Simulation summary

Within harmonic transition-state theory on optB88-vdW//rev-vdW-DF2, *AlHI → *AlI + *H on Al<sub>3</sub>Ti(110) (Al-terminated) (remark: the same calculation in rev-vdW-DF2 missed its lab check on barriers) is found to have a log10 k<sub>fwd</sub> (s⁻¹) at 200 °C of 9.6, a log10 k<sub>fwd</sub> (s⁻¹) at 300 °C of 10.3, a log10 k<sub>fwd</sub> (s⁻¹) at 400 °C of 10.8 and a log10 of the reverse rate constant in s⁻¹ at 300 °C, per site at unit coverages of 11.0.